Formula & Space group & Theory & Result \\
\hline
Sc6CSe3S2 & C2/m & r2SCAN & states at the Fermi level per eV per atom of its element (Sc 3d) 0.76; states at the Fermi level per eV per atom of its element (C 2p) 0.043; states at the Fermi level per eV per atom of its element (Se 4p) 0.063; states at the Fermi level per eV per atom of its element (S 3p) 0.039 \\
VBeH & Cmcm & r2SCAN & absorption of a small sphere in water (400 to 700 nm) 15 μm²/μm³; absorption of a small sphere in water (700 to 1350 nm) 4.3 μm²/μm³ \\